With HSE06, we obtain for a two-dimensional crystal of Pt3S4Se2 an E_vac − E_VBM of 6.67 eV.